Within r2SCAN+rVV10, InSbTe2 in P21/m is found to have an interband imaginary permittivity ε″ at 3 eV of 15 and an interband imaginary permittivity ε″ at 5 eV of 3.9. Ga2Ir3La3 in Cmcm was studied in r²SCAN, where its interband imaginary permittivity ε″ at 3 eV equals 15 and its interband imaginary permittivity ε″ at 5 eV equals 7.9.